Computed values

Formula & Symmetry & Case & Method & Remark & Result \\
\hline
alpha-quartz SiO$_2$ & P3$_2$21, No. 154 & Cu$_\text{Si}$ center, charge 0, spin 3/2, about C2 symmetry, nucleus: Si with 4 O at 1.61 Å, 5.84 Å from the atom with the most spin, mean of 2 alike & HSE06 & the isotropic part lacks core polarization & ²⁹Si isotropic hyperfine coupling constant -0.48 MHz; silicon-29 dipolar hyperfine coupling constant (A∥ − A$_{iso}$)/2 -0.16 MHz \\
a-InGaZnO$_4$ (cooling rate 270 K/ps) & - & O atom (of a hydroxyl; neighbours Zn at 2.00 Å (which has 4 O), In at 2.16 Å (5 O), In at 2.60 Å (6 O); H at 0.977 Å; 0.98 Å from the defect) at interstitial H (charge +1; as a hydroxyl; nearest metals Zn at 2.3 Å, In at 2.5 Å, Zn at 2.8 Å, In at 2.9 Å and Zn at 3.1 Å) & LAK with a full core hole on r²SCAN geometries & such values missed their lab check; a learned potential made the glass & O K-edge XANES onset shift (same atom, with defect minus without) 2.17 eV; O K-edge absorption centroid shift relative to the same atom without the defect 0.80 eV \\